First-principles data

HSE06 hybrid DFT gives substitutional C on the Si site near the interface of nitrided SiO2 on 4H-SiC(11-20) (0.9 Å into the 4H-SiC from interface 1, at a site bonded to 1 C + 2 N + 1 O) (remark: one site in one model; this method missed its lab check) a C-13 Fermi contact hyperfine constant A_iso of the most spin-polarized atom, charge state -1 of 307.8 MHz.